Simulation summary

1. FrPu₂F₈ in C2/m: r²SCAN+U average volume per atom 16.8 Å3/atom
2. Cs₂KUBr₆ in Fm-3m: r²SCAN+U average volume per atom 43.3 Å3/atom
3. C₄₄H₂₄N₄ in P-1: r²SCAN+rVV10 average volume per atom 10.0 Å3/atom
4. Ba₆Se₅ in C2/m: r²SCAN+rVV10 average volume per atom 38.9 Å3/atom
5. Cs2Nb4O11 in Imma: DFT (r2SCAN) average volume per atom 16.8 Å3/atom
6. Nb₁₂Au₃Al in Pmmm: DFT (r2SCAN) average volume per atom 17.7 Å3/atom
7. AgNi(SO4)2 in P-1: r²SCAN+U average volume per atom 12.5 Å3/atom
8. Y₂IrGa₂ in C2/m: DFT (r2SCAN) average volume per atom 21.1 Å3/atom
9. Sc2MoFe3 in P63/mmc: DFT (r2SCAN) average volume per atom 15.4 Å3/atom
10. FrTl(SO₄)₂ in R-3: DFT (r2SCAN) average volume per atom 16.7 Å3/atom
11. ScHf in R-3m: DFT (r2SCAN) average volume per atom 23.5 Å3/atom
12. CaRh₂Ga₅ in Immm: DFT (r2SCAN) average volume per atom 17.7 Å3/atom
13. UCo₃ in R-3m: DFT (r2SCAN) average volume per atom 13.8 Å3/atom
14. Ra₂EuNbO₆ in Fm-3m: DFT (r2SCAN) average volume per atom 16.0 Å3/atom
15. C₁₁H₁₁BrN₂O₂ in P2₁: r²SCAN+rVV10 average volume per atom 9.6 Å3/atom
16. DyFe₆Ge₆ in Cmcm: DFT (r2SCAN) average volume per atom 14.2 Å3/atom
17. NbWSi₄ in C2/m: DFT (r2SCAN) average volume per atom 14.0 Å3/atom
18. Y₂Ru₂B₂C in C2/m: DFT (r2SCAN) average volume per atom 14.9 Å3/atom
19. Hf₄PdZn₃ in P4/mmm: DFT (r2SCAN) average volume per atom 17.8 Å3/atom
20. Y5Bi4Sb in I4/m: r²SCAN+rVV10 average volume per atom 30.8 Å3/atom
21. Sr₂AuAs in Amm2: r²SCAN+rVV10 average volume per atom 28.4 Å3/atom
22. TlAg2MoCl8 in P-1: r²SCAN+U+rVV10 average volume per atom 24.7 Å3/atom
23. RbCdInP₂ in C2/m: r²SCAN+rVV10 average volume per atom 28.9 Å3/atom
24. Rb2SmPuTe4 in P2/m: r²SCAN+rVV10 average volume per atom 38.3 Å3/atom